Calculated properties

tetragonal Fe₃GeN (I4/mcm) / DFT (r2SCAN) / net moment 0.00 μB per atom
trigonal Sr₂Mn₂AgAs₃ (P3m1) / DFT (r2SCAN) / net moment 0.00 μB per atom
LiGeCl3 (P63) / rev-vdW-DF2 / net moment 0.00 μB per atom
orthorhombic Rb₂AgVS₄ (Fddd) / DFT (r2SCAN) / net moment 0.00 μB per atom
KAuTe (P-6m2) / DFT-PBE / net moment 0.00 μB per atom
tetragonal Li₅Hg₂As₃Se₁₂ (P-4) / DFT (r2SCAN) / net moment 0.00 μB per atom
monoclinic AlSbI₆ (C2/c) / r²SCAN+rVV10 / net moment 0.00 μB per atom
triclinic NiMn₂F₆ (P-1) / r²SCAN+U / net moment 0.89 μB per atom
tetragonal Gd₂TiPt₅Se (I4/mmm) / DFT (r2SCAN) / net moment 0.00 μB per atom
rhombohedral Be₂ScF₇ (R-3) / DFT (r2SCAN) / net moment 0.00 μB per atom
Ba2ZnUO6 (Fm-3m) / r²SCAN+U / net moment 0.00 μB per atom
orthorhombic Rb₂K₂O(O₂) (Pmmm) / r²SCAN+rVV10 / net moment 0.00 μB per atom
monoclinic Mn₄AsCl₅ (C2/m) / r²SCAN+U+rVV10 / net moment 0.00 μB per atom
hexagonal Ta₂NbS₆ (P6₃/mcm) / DFT-PBE / net moment 0.00 μB per atom
Cd3Sc2Si3O12 (Ia-3d) / DFT (r2SCAN) / net moment 0.00 μB per atom
trigonal KBe₂F₅ (P31m) / DFT (r2SCAN) / net moment 0.00 μB per atom
orthorhombic MgFeGe (Pnma) / DFT (r2SCAN) / net moment 0.00 μB per atom
monoclinic antimony trisulfide (C2) / DFT (r2SCAN) / net moment 0.00 μB per atom
rhombohedral NaBrF₂ (R-3m) / DFT-PBE / net moment 0.00 μB per atom
hexagonal CaFe₃Co₂ (P6/mmm) / DFT (r2SCAN) / net moment 1.92 μB per atom
LiCaAl(OH)6 (R3) / r²SCAN+rVV10 / net moment 0.00 μB per atom
KCuF4 (P21/c) / DFT (r2SCAN) / net moment 0.00 μB per atom
LiPdS (Cmme) / DFT (r2SCAN) / net moment 0.00 μB per atom
Ta2B9 (P31m) / DFT (r2SCAN) / net moment 0.00 μB per atom
monoclinic LaOsC₂ (Cc) / DFT (r2SCAN) / net moment 0.00 μB per atom
orthorhombic Ca₃Pd (Pnma) / DFT (r2SCAN) / net moment 0.00 μB per atom
monoclinic (C₃H₁₀N)(BF₄) (P2₁/m) / r²SCAN+rVV10 / net moment 0.00 μB per atom
monoclinic Cs₂Nb₃Cl₉ (C2/m) / r²SCAN+rVV10 / net moment 0.00 μB per atom
CeLu2Si2C (P4/mmm) / DFT (r2SCAN) / net moment 0.00 μB per atom
ThFe2Si2 (I4/mmm) / DFT-PBE / net moment 0.00 μB per atom
tetragonal Na₅Cd₄Pb₁₁ (P4/mmm) / DFT (r2SCAN) / net moment 0.00 μB per atom
trigonal Y₂H₅Cl (P3m1) / r²SCAN+D4 / net moment 0.00 μB per atom